Zr2O2STe in No. 4 by DFT (LDA) -> cell parameter a 5.810 Å, lattice parameter b 5.790 Å, lattice parameter c 5.845 Å, ρ_calc 6.322 g/cm^3, mean nearest-neighbour distance 2.283 Å, conventional-cell β 91.95 degrees
Ni2BaAs2 in No. 12, (001)-oriented surface, d_slab = 11.7 Å by DFT (PBEsol) -> mean density of states in a window of roughly ±0.2 eV centred on EF 0.656 states/eV per atom
ordered Ge0.3Si0.7 in No. 1, neutral V_Ge center (site 3 of 3), 30-atom simulation cell by DFT (LDA) -> theoretical electronic gap between occupied and empty levels 0.000 eV
ordered In0.5Ga0.5Se in No. 160, atomically thin sheet, number of layers: 4 by PBEsol+D3(BJ) (remark: doubtful) -> electron affinity (EA) 4.13 eV
LiSbTiSnO6 in R3 by PBE0 -> theoretical band gap 3.53 eV
ordered CdS0.25Se0.25Te0.5 in No. 8 by DFT (PBEsol) (remark: without LO-TO splitting) -> maximum zone-center phonon frequency (no LO-TO splitting) 262 cm⁻¹
ordered Cd0.25Zn0.75O in No. 8, (010)-oriented surface, d_slab = 6.6 Å by DFT (PBE) -> valence band maximum below the vacuum level 5.93 eV
ordered Sn0.25Si0.75 in No. 160, P_Si center (next to 3 Si and 1 Sn), 1-in-21 replacement by MACE-MPA-0 (machine-learned potential) -> ΔE_sub 0.09 eV